1. Mg3S2Se (Cc): WC (remark: doubtful: it includes the strain energy of another functional's geometry) formation energy from the elements -1.4 eV per atom
2. Rh8AgAu (P2/m): DFT (PBEsol) (remark: without LO-TO splitting) top zone-centre optical mode 245 1/cm
3. CdPb2SnS4 (C2/m), on the lattice of MgPb2SnS4: PET-OMat-S (machine-learned potential) G$_{VRH}$ 22.41 GPa, Young's modulus E in the Hill approximation 59.97 GPa, Poisson's ratio (Voigt–Reuss–Hill average) 0.338, isotropic aggregate V$_P$ 3.720 km/s, S-wave velocity of the polycrystalline material 1.841 km/s, Debye temperature Θ$_D$ from the average sound velocity 212.5 K
4. NbLi7 (Fm-3m): DFT (PBEsol) formation energy from the elements 0.5 eV per atom
5. Pb5Se6 (C2/m): OFR2 average DOS within approximately ±0.4 eV of the Fermi level 0.597 states/eV per atom
6. CsNa2SbSe4 (I-42m), +1.6% uniaxial strain along [100], other dimensions held: PBEsol+D3(BJ) hole effective mass m$_h$* harmonically averaged over directions 1.693 m0
7. Re$_3$Se$_4$Te$_2$ (P3m1, trigonal), at p = 3 GPa: r2SCAN+D3(BJ) volume per atom 21 A^3/atom
8. ZnWSe$_4$ (Cc, monoclinic): AK13 hole effective mass m$_h$* harmonically averaged over directions 0.752 m0
9. Sc5HfLi4 (P4/mmm): r2SCAN+rVV10 average DOS within approximately ±0.2 eV of the Fermi level 1.341 states/eV per atom
10. Cd$_2$Hg$_3$S$_2$Se$_3$ (Cm, monoclinic), -1.2% (100) biaxial strain: DFT (PBEsol) volume per atom 27 A^3/atom
11. CdIn4P4S (R3m), +2% biaxial strain in the (0001) plane, other dimensions held: hybrid DFT (HSE06) calculated smallest direct gap 1.160 eV, E(ε) − E(0) 9.965 meV/atom, average in-plane normal stress (+ tensile, − compressive) 3.026 GPa
12. chalcopyrite cadmium germanium arsenide (I$\bar{4}$2d, tetragonal): SCAN0 volume per atom 25 A^3/atom